Relaxed structures from a DFT study of one CO2 molecule in amorphous GeS2

They can include metastable forms, forms that only their symmetry keeps from distorting, and reference structures, such as a clean host or a free molecule. Many lattices were held, and may come from another functional. Learned potentials proposed many of the starting structures, and made any amorphous part.

A cell of the film with one added CO2 (1 C, 34 Ge, 2 O and 68 S atoms), relaxed in r2SCAN+rVV10:
105
Lattice="13.7177 0.3392 -0.3942 0.3244 13.7285 0.0822 -0.3886 0.0841 14.7193" pbc="T T T"
Ge 4.311 10.221 -0.049
S 13.059 2.545 0.142
S 10.049 8.074 0.112
S 12.765 10.083 0.085
S 2.173 10.758 0.221
Ge 4.936 7.483 0.405
S 2.881 6.569 0.626
S 6.857 6.408 0.734
S 10.314 4.483 0.906
Ge 8.662 13.21 0.937
Ge 8.629 3.079 1.215
S 13.028 6.641 1.299
S 9.385 11.203 1.347
S 2.519 0.434 1.386
S 9.922 1.065 1.411
S 4.47 3.479 1.439
Ge 11.882 8.568 1.374
S 6.465 0.436 1.614
S 5.136 9.229 1.776
S 13.264 13.03 2.124
Ge 0.45 1.062 2.289
Ge 3.378 5.214 2.296
S 11.166 3.926 2.678
S 7.608 3.679 3.091
Ge 11.625 13.817 3.278
S 1.627 4.363 3.396
S 9.283 6.832 3.353
S 11.778 9.296 3.481
Ge 0.378 6.188 3.651
S 4.863 6.185 3.669
Ge 6.384 0.272 3.823
Ge 9.427 4.698 3.917
S 4.566 1.5 4.146
S 1.56 8.025 4.131
S 6.166 11.869 4.189
S 10.495 12.146 4.203
S 11.873 1.716 4.614
Ge 11.039 7.493 4.559
S 12.726 6.079 4.975
Ge 3.533 7.422 5.008
S 8.046 1.095 5.076
S 3.895 9.678 5.353
Ge 9.439 13.039 5.949
S 9.656 4.381 6.107
S 6.804 6.854 6.233
Ge 4.625 1.761 6.343
S 0.218 12.059 6.251
Ge 12.383 0.419 6.369
Ge 6.237 11.836 6.396
S 10.182 8.067 6.535
S 2.466 2.198 6.638
S 6.092 3.43 6.789
S 3.296 6.227 6.886
Ge 8.842 6.314 6.947
S 8.342 11.421 7.024
S 4.906 10.121 7.088
Ge 5.37 5.488 7.309
S 10.834 13.654 7.545
S 5.868 13.776 7.552
S 13.32 1.691 7.939
Ge 0.956 11.54 8.295
Ge 1.82 1.052 8.438
S 1.482 9.383 8.408
S 2.81 12.68 8.739
S 13.386 5.014 8.997
S 10.358 3.129 9.116
S 9.046 6.293 9.16
S 5.354 5.884 9.509
S 12.018 8.443 9.515
S 13.149 11.958 9.549
O 6.153 11.416 9.907
S 2.678 2.322 10.028
Ge 0.029 9.487 10.115
Ge 7.364 5.219 10.206
S 7.117 2.999 10.404
Ge 12.024 3.899 10.371
Ge 13.012 6.674 10.436
C 5.856 12.423 10.425
S 9.415 13.704 10.476
Ge 9.176 2.19 10.735
O 5.562 13.431 10.935
S 12.964 2.05 11.176
S 1.302 7.017 11.591
S 11.644 5.566 11.822
Ge 2.328 1.641 12.144
S 0.916 8.978 12.095
S 7.877 6.192 12.172
S 9.603 10.669 12.259
Ge 9.802 12.882 12.513
S 1.685 13.396 12.53
S 4.502 5.188 12.725
S 9.874 2.795 12.755
S 4.338 1.659 13.131
Ge 11.815 1.72 13.085
Ge 11.298 9.016 13.08
S 1.507 3.445 13.217
S 4.337 8.663 13.204
S 11.794 13.234 13.391
S 7.914 13.578 13.493
Ge 6.501 5.227 13.629
Ge 3.58 3.569 13.981
S 6.939 3.081 14.148
S 4.75 12.254 14.128
Ge 8.156 10.037 14.249
Ge 2.603 12.878 14.515

A cell of the film with one added CO2 (1 C, 34 Ge, 2 O and 68 S atoms), relaxed in r2SCAN+rVV10:
105
Lattice="13.7177 0.3392 -0.3942 0.3244 13.7285 0.0822 -0.3886 0.0841 14.7193" pbc="T T T"
S 10.043 8.077 0.099
S 12.758 10.083 0.056
S 13.067 2.536 0.151
S 2.183 10.737 0.221
Ge 4.955 7.479 0.392
S 2.898 6.57 0.618
S 6.866 6.393 0.73
S 10.311 4.473 0.902
Ge 8.651 13.207 0.939
Ge 8.628 3.067 1.217
S 13.028 6.644 1.279
S 9.377 11.199 1.342
S 2.517 0.404 1.412
S 9.918 1.055 1.414
S 4.476 3.466 1.43
Ge 11.882 8.571 1.354
S 6.457 0.432 1.624
S 5.166 9.233 1.751
S 13.249 13.009 2.132
Ge 0.442 1.038 2.301
Ge 3.385 5.204 2.283
S 11.166 3.924 2.675
S 7.61 3.675 3.093
S 9.284 6.835 3.343
Ge 11.61 13.797 3.286
S 1.624 4.359 3.372
S 11.784 9.299 3.462
Ge 0.38 6.188 3.631
S 4.866 6.163 3.667
Ge 6.382 0.293 3.838
Ge 9.429 4.702 3.912
S 1.565 8.021 4.127
S 4.571 1.53 4.163
S 6.15 11.899 4.214
S 10.468 12.134 4.211
Ge 11.043 7.498 4.544
S 11.855 1.701 4.616
S 12.727 6.08 4.957
Ge 3.541 7.416 4.992
S 8.043 1.101 5.101
S 3.977 9.666 5.238
Ge 9.426 13.033 5.962
S 9.655 4.392 6.104
S 6.81 6.883 6.242
S 0.222 12.061 6.266
Ge 12.374 0.413 6.375
Ge 4.627 1.772 6.365
Ge 6.201 11.873 6.424
S 10.193 8.077 6.523
S 2.468 2.216 6.653
S 6.093 3.453 6.8
S 3.308 6.266 6.896
Ge 8.849 6.329 6.944
S 8.311 11.417 7.027
S 4.825 10.161 7.051
Ge 5.378 5.512 7.318
S 10.829 13.635 7.555
S 5.839 13.792 7.606
S 13.306 1.704 7.93
Ge 0.963 11.556 8.314
Ge 1.806 1.063 8.444
S 1.5 9.4 8.423
S 2.805 12.7 8.779
S 13.388 5.015 8.984
S 10.358 3.142 9.114
S 9.059 6.312 9.157
S 5.365 5.916 9.517
S 12.03 8.445 9.506
S 13.145 11.958 9.561
O 6.154 11.117 9.753
S 2.643 2.335 10.046
Ge 0.037 9.491 10.121
Ge 7.376 5.244 10.209
C 6.572 10.105 10.17
S 7.124 3.022 10.398
Ge 12.027 3.907 10.364
Ge 13.026 6.675 10.425
S 9.417 13.725 10.482
O 6.988 9.096 10.582
Ge 9.179 2.207 10.737
S 12.96 2.055 11.176
S 1.32 7.015 11.567
S 11.66 5.575 11.818
S 0.927 8.968 12.097
Ge 2.283 1.645 12.158
S 7.903 6.181 12.187
S 9.596 10.69 12.249
Ge 9.797 12.901 12.516
S 1.642 13.401 12.561
S 4.517 5.173 12.714
S 9.879 2.812 12.758
S 4.314 1.635 13.112
Ge 11.815 1.727 13.09
Ge 11.277 9.017 13.058
S 1.506 3.461 13.238
S 4.349 8.655 13.187
S 11.786 13.244 13.399
S 7.903 13.579 13.496
Ge 6.514 5.21 13.625
Ge 3.59 3.559 13.971
S 4.74 12.258 14.1
S 6.935 3.064 14.151
Ge 8.15 10.04 14.239
Ge 2.595 12.867 14.524
Ge 3.932 10.302 14.649

A cell of the film with one added CO2 (1 C, 34 Ge, 2 O and 68 S atoms), relaxed in r2SCAN+rVV10:
105
Lattice="13.7177 0.3392 -0.3942 0.3244 13.7285 0.0822 -0.3886 0.0841 14.7193" pbc="T T T"
S 13.11 2.546 0.126
S 12.737 10.152 0.131
S 10.047 8.114 0.205
S 2.185 10.728 0.151
Ge 4.971 7.501 0.351
S 2.916 6.59 0.583
S 6.872 6.414 0.728
S 10.371 4.493 0.909
Ge 8.63 13.25 0.947
Ge 8.663 3.111 1.213
S 13.066 6.719 1.341
S 9.925 1.078 1.409
S 4.471 3.457 1.355
Ge 11.895 8.633 1.441
S 9.314 11.232 1.377
S 2.505 0.375 1.45
S 6.458 0.572 1.569
S 5.191 9.261 1.691
Ge 3.4 5.197 2.224
S 13.236 13.035 2.165
Ge 0.427 1.069 2.314
S 11.23 3.919 2.673
S 7.663 3.728 3.093
Ge 11.574 13.819 3.291
S 1.65 4.391 3.36
S 9.367 6.836 3.391
S 4.916 6.096 3.605
S 11.829 9.334 3.559
Ge 0.447 6.244 3.675
O 2.485 11.136 3.711
Ge 6.314 0.443 3.778
Ge 9.509 4.696 3.931
S 4.573 1.776 4.108
S 1.695 8.06 4.111
S 6.017 12.058 4.059
S 10.407 12.159 4.194
C 2.658 12.094 4.355
Ge 11.111 7.505 4.61
S 11.825 1.684 4.655
Ge 3.638 7.351 4.944
S 12.815 6.105 5.004
S 4.981 9.169 5.017
O 2.827 13.046 5.014
S 7.978 1.141 5.093
Ge 9.299 13.028 5.923
S 13.661 12.225 5.965
S 9.766 4.325 6.111
S 6.915 6.766 6.222
Ge 4.512 1.837 6.322
Ge 6.018 11.948 6.27
Ge 12.235 0.351 6.41
S 2.347 2.249 6.609
S 10.251 8.023 6.594
S 4.651 10.223 6.802
S 3.362 6.253 6.87
S 8.11 11.396 6.879
S 6.023 3.369 7.018
Ge 8.934 6.24 6.979
Ge 5.428 5.504 7.344
S 5.68 13.799 7.518
S 10.658 13.628 7.56
S 13.22 1.617 7.954
Ge 1.731 1.034 8.38
Ge 0.84 11.513 8.369
S 1.423 9.373 8.506
S 2.711 12.659 8.689
S 13.334 5.009 8.965
S 10.34 3.095 9.128
S 9.137 6.261 9.191
S 5.443 5.999 9.523
S 11.966 8.439 9.614
S 13.095 11.944 9.677
S 2.617 2.287 9.976
Ge 7.419 5.255 10.237
Ge -0.017 9.473 10.224
Ge 12.012 3.879 10.365
Ge 12.998 6.646 10.44
S 7.124 3.042 10.472
S 9.414 13.71 10.513
Ge 9.171 2.19 10.773
S 12.966 2.035 11.165
S 1.314 6.971 11.531
S 11.668 5.524 11.847
Ge 2.299 1.636 12.108
S 7.929 6.238 12.196
S 0.923 8.894 12.161
S 9.6 10.675 12.299
Ge 9.8 12.887 12.546
S 1.655 13.404 12.561
S 4.553 5.205 12.678
S 9.901 2.8 12.78
S 4.34 1.649 13.042
Ge 11.837 1.714 13.087
S 4.377 8.666 13.139
S 1.528 3.468 13.164
Ge 11.282 9.031 13.151
S 11.797 13.237 13.418
S 7.908 13.599 13.5
Ge 6.539 5.25 13.618
Ge 3.611 3.574 13.894
S 6.975 3.111 14.14
S 4.748 12.293 14.118
Ge 8.135 10.041 14.275
Ge 2.594 12.873 14.53
Ge 3.941 10.316 14.593

A cell of the film with one added CO2 (1 C, 34 Ge, 2 O and 68 S atoms), relaxed in r2SCAN+rVV10:
105
Lattice="13.7177 0.3392 -0.3942 0.3244 13.7285 0.0822 -0.3886 0.0841 14.7193" pbc="T T T"
S 13.068 2.529 0.147
S 10.057 8.076 0.094
S 12.771 10.085 0.065
S 2.194 10.716 0.173
Ge 4.958 7.465 0.424
S 2.897 6.561 0.633
S 6.869 6.375 0.751
S 10.315 4.477 0.903
Ge 8.659 13.204 0.933
Ge 8.632 3.071 1.217
S 13.034 6.648 1.292
S 9.395 11.201 1.34
S 2.518 0.381 1.379
S 9.919 1.059 1.409
S 4.463 3.454 1.442
Ge 11.886 8.575 1.358
S 6.459 0.416 1.623
S 5.159 9.239 1.754
S 13.24 13.005 2.127
Ge 0.452 1.023 2.286
Ge 3.38 5.2 2.299
S 11.168 3.928 2.677
S 7.613 3.673 3.094
S 9.284 6.836 3.341
Ge 11.606 13.801 3.281
S 1.621 4.363 3.398
S 11.776 9.307 3.464
Ge 0.38 6.196 3.646
S 4.864 6.175 3.675
Ge 6.388 0.278 3.836
Ge 9.429 4.704 3.913
S 1.566 8.031 4.131
S 4.568 1.503 4.16
S 6.167 11.88 4.227
S 10.459 12.144 4.215
Ge 11.036 7.506 4.548
S 11.859 1.708 4.605
S 12.724 6.094 4.97
Ge 3.537 7.424 5.009
S 8.039 1.105 5.1
S 3.911 9.68 5.352
Ge 9.432 13.046 5.975
S 9.659 4.397 6.106
S 6.804 6.875 6.237
S 0.182 12.042 6.242
Ge 12.376 0.418 6.362
Ge 4.637 1.776 6.356
Ge 6.23 11.87 6.434
S 10.172 8.088 6.52
S 2.488 2.271 6.644
S 6.106 3.452 6.782
S 3.3 6.24 6.893
Ge 8.843 6.331 6.944
S 4.919 10.119 7.093
S 8.33 11.443 7.066
Ge 5.376 5.503 7.312
S 10.837 13.664 7.558
S 5.841 13.797 7.606
S 13.317 1.706 7.917
Ge 0.959 11.547 8.279
Ge 1.815 1.083 8.406
S 1.509 9.396 8.389
S 2.816 12.711 8.637
S 13.398 5.003 8.98
S 10.362 3.145 9.114
S 9.052 6.313 9.158
S 5.362 5.904 9.513
S 12.055 8.442 9.49
S 13.181 11.956 9.557
S 2.685 2.312 10.027
O 5.95 11.31 9.982
Ge 0.068 9.484 10.108
Ge 7.373 5.236 10.207
S 7.128 3.017 10.401
Ge 12.035 3.902 10.364
Ge 13.039 6.669 10.415
C 4.938 10.962 10.456
S 9.415 13.721 10.474
Ge 9.186 2.202 10.735
O 3.928 10.608 10.925
S 12.965 2.047 11.172
S 1.335 6.998 11.556
S 11.668 5.576 11.81
Ge 2.31 1.63 12.139
S 0.949 8.951 12.084
S 7.882 6.196 12.181
S 9.605 10.674 12.247
Ge 9.8 12.886 12.503
S 1.679 13.38 12.514
S 4.512 5.164 12.723
S 9.884 2.809 12.756
S 4.33 1.629 13.114
Ge 11.818 1.72 13.085
Ge 11.303 9.021 13.058
S 1.512 3.435 13.222
S 4.364 8.599 13.201
S 11.789 13.237 13.389
S 7.91 13.572 13.489
Ge 6.509 5.212 13.632
Ge 3.589 3.547 13.977
S 6.943 3.066 14.149
S 4.763 12.236 14.088
Ge 8.163 10.042 14.239
Ge 2.611 12.845 14.489
Ge 3.945 10.276 14.622

A cell of the film with one added CO2 (1 C, 34 Ge, 2 O and 68 S atoms), relaxed in r2SCAN+rVV10:
105
Lattice="13.7177 0.3392 -0.3942 0.3244 13.7285 0.0822 -0.3886 0.0841 14.7193" pbc="T T T"
S 12.808 10.097 0.01
S 13.054 2.518 0.102
S 10.108 8.075 0.059
S 2.198 10.76 0.282
Ge 4.981 7.509 0.364
S 2.937 6.582 0.608
S 6.912 6.446 0.685
S 10.327 4.495 0.827
Ge 8.65 13.207 0.915
Ge 8.648 3.093 1.176
S 13.105 6.656 1.232
Ge 11.943 8.577 1.305
S 9.404 11.211 1.322
S 2.518 0.448 1.42
S 9.919 1.066 1.364
S 4.535 3.482 1.39
S 6.46 0.449 1.595
S 5.21 9.258 1.726
S 13.251 13.044 2.118
Ge 0.43 1.075 2.284
Ge 3.447 5.211 2.256
S 11.214 3.943 2.583
S 7.663 3.707 3.065
Ge 11.596 13.837 3.246
S 9.355 6.851 3.289
S 1.695 4.364 3.355
S 11.853 9.319 3.409
Ge 0.444 6.191 3.587
S 4.946 6.199 3.601
Ge 6.376 0.308 3.806
Ge 9.504 4.718 3.858
S 1.626 8.02 4.103
S 4.58 1.563 4.152
S 6.132 11.913 4.169
S 10.481 12.16 4.182
Ge 11.113 7.517 4.487
S 11.785 1.785 4.551
S 12.783 6.084 4.903
Ge 3.614 7.421 4.945
S 8.036 1.112 5.065
S 3.947 9.675 5.302
Ge 9.434 13.056 5.928
S 9.763 4.397 6.048
S 6.932 6.821 6.111
S 0.174 12.225 6.177
Ge 12.327 0.548 6.333
Ge 4.653 1.775 6.356
Ge 6.232 11.868 6.372
S 10.265 8.1 6.462
S 2.507 2.272 6.66
S 3.428 6.177 6.797
S 6.175 3.385 6.863
Ge 8.956 6.329 6.894
S 8.338 11.423 6.98
S 4.924 10.13 7.052
Ge 5.512 5.488 7.239
S 10.803 13.723 7.522
S 5.835 13.765 7.579
S 13.293 1.834 7.873
S 1.326 9.495 8.208
Ge 0.851 11.647 8.218
Ge 1.778 1.093 8.413
S 2.729 12.717 8.709
S 10.315 3.075 9.1
S 13.207 5.14 9.128
S 9.191 6.296 9.11
O 1.491 6.961 9.228
S 5.563 6.051 9.402
S 11.882 8.481 9.468
S 13.064 11.983 9.489
Ge 13.643 9.835 9.572
C 2.127 6.145 9.778
S 2.64 2.3 10.041
Ge 7.484 5.267 10.175
O 2.764 5.329 10.305
S 7.108 3.068 10.424
Ge 11.899 3.903 10.416
S 9.325 13.676 10.447
Ge 12.707 6.761 10.614
Ge 9.126 2.149 10.717
S 12.946 2.094 11.172
S 11.379 5.508 11.893
S 0.681 9.213 12.051
Ge 2.266 1.657 12.163
S 7.912 6.255 12.151
S 9.56 10.656 12.236
S 0.687 7.169 12.319
Ge 9.755 12.866 12.48
S 1.601 13.428 12.596
S 9.838 2.717 12.744
S 4.558 5.202 12.683
Ge 11.333 9.057 13.003
S 4.314 1.653 13.08
Ge 11.8 1.674 13.062
S 1.521 3.491 13.244
S 4.309 8.688 13.169
S 11.768 13.192 13.328
S 7.878 13.565 13.476
Ge 6.547 5.249 13.594
Ge 3.622 3.59 13.933
S 6.949 3.098 14.117
S 4.721 12.294 14.083
Ge 8.164 10.013 14.245
Ge 2.584 12.891 14.547
Ge 3.938 10.331 14.646

A cell of the film with one added CO2 (1 C, 34 Ge, 2 O and 68 S atoms), relaxed in r2SCAN+rVV10:
105
Lattice="13.7177 0.3392 -0.3942 0.3244 13.7285 0.0822 -0.3886 0.0841 14.7193" pbc="T T T"
S 12.681 9.966 0.02
S 12.981 2.402 0.101
S 9.967 7.957 0.059
S 2.105 10.599 0.126
Ge 4.867 7.349 0.385
S 2.81 6.439 0.595
S 6.78 6.261 0.715
S 10.23 4.365 0.862
Ge 8.571 13.09 0.888
Ge 8.546 2.959 1.177
S 2.429 0.257 1.342
S 12.953 6.532 1.253
Ge 11.801 8.457 1.318
S 9.307 11.086 1.292
S 9.832 0.945 1.362
S 4.378 3.335 1.4
S 6.373 0.299 1.587
S 5.066 9.123 1.714
S 13.146 12.883 2.083
Ge 0.361 0.899 2.242
Ge 3.298 5.081 2.262
S 11.084 3.816 2.636
S 7.53 3.56 3.056
Ge 11.511 13.683 3.235
S 9.202 6.725 3.307
S 1.54 4.245 3.362
S 11.696 9.193 3.424
Ge 0.302 6.079 3.606
S 4.783 6.062 3.635
Ge 9.347 4.592 3.876
Ge 6.627 13.894 3.884
S 4.484 1.394 4.123
S 1.487 7.916 4.088
S 6.075 11.77 4.195
S 10.36 12.029 4.17
Ge 10.959 7.393 4.509
S 11.763 1.594 4.556
S 12.645 5.978 4.928
Ge 3.457 7.311 4.972
S 7.951 0.993 5.067
S 3.819 9.569 5.329
S 13.806 12.273 5.796
Ge 9.343 12.933 5.936
S 9.576 4.287 6.07
S 6.728 6.765 6.202
Ge 4.551 1.667 6.319
Ge 6.14 11.761 6.403
Ge 12.609 14.037 6.396
S 10.108 7.974 6.487
S 2.4 2.16 6.604
S 6.023 3.339 6.748
S 3.221 6.127 6.856
Ge 8.768 6.224 6.911
S 8.241 11.332 7.032
S 4.833 10.008 7.065
Ge 5.297 5.392 7.277
S 10.75 13.551 7.516
S 5.75 13.688 7.574
S 13.224 1.599 7.867
Ge 0.859 11.431 8.227
S 1.386 9.274 8.32
Ge 1.72 0.968 8.36
S 2.718 12.594 8.587
S 13.307 4.886 8.94
S 10.271 3.033 9.079
S 8.97 6.21 9.127
S 5.282 5.794 9.478
S 11.958 8.323 9.465
S 13.088 11.841 9.513
S 2.591 2.195 9.984
O 5.834 11.286 10.037
Ge -0.027 9.368 10.06
Ge 7.292 5.125 10.174
Ge 11.948 3.783 10.327
S 7.041 2.906 10.365
Ge 12.952 6.551 10.379
S 9.319 13.603 10.428
C 4.816 10.897 10.467
Ge 9.096 2.083 10.697
O 3.803 10.501 10.89
S 12.878 1.925 11.127
S 1.253 6.882 11.503
S 11.589 5.453 11.779
S 0.871 8.836 12.03
Ge 2.219 1.518 12.099
S 7.8 6.082 12.15
S 9.506 10.549 12.2
Ge 9.702 12.764 12.455
S 1.592 13.265 12.474
S 9.798 2.684 12.717
S 4.428 5.052 12.683
Ge 11.73 1.592 13.039
Ge 11.206 8.898 13.02
S 4.241 1.515 13.07
S 1.424 3.324 13.182
S 4.276 8.482 13.16
S 11.695 13.109 13.339
S 7.817 13.457 13.445
Ge 6.423 5.099 13.597
Ge 3.503 3.434 13.935
S 4.676 12.119 14.045
S 6.856 2.952 14.111
Ge 8.071 9.921 14.196
Ge 2.523 12.728 14.446
Ge 3.857 10.16 14.58
